formula  space group  case  theory  remark  result
Sc2SeS  R-3m  -  r²SCAN  -  net magnetic moment 0.00 μB/atom
BaY<sub>5</sub>O<sub>8</sub>  Pmn2<sub>1</sub>, #31  -  r²SCAN  the magnetic order is undecided  net magnetic moment 0.07 μB/atom
K2CuAsS4  I-4  (100) surface  r²SCAN  -  surface energy 0.24 J/m2
BaNd<sub>2</sub>Ir<sub>2</sub>H<sub>12</sub>Te  P2<sub>1</sub>/m, #11  -  r²SCAN  -  shear modulus 33 GPa; Young's modulus 82 GPa
breyite (CaSiO<sub>3</sub>)  P-1, #2  -  G₀W₀@r2SCAN, before the exciton  -  computed band gap by G0W0, before the exciton 7.99 eV
GdIn<sub>6</sub>GaSe<sub>20</sub>  P2, #3  -  HSE06  -  computed band gap 1.87 eV
MgNb<sub>2</sub>O<sub>4</sub>  Pnnm, #58  -  r²SCAN  -  net magnetic moment 0.00 μB/atom
(110)-oriented WPtSi<sub>4</sub> surface  Cmce, #64  -  r²SCAN  -  work function 4.81 eV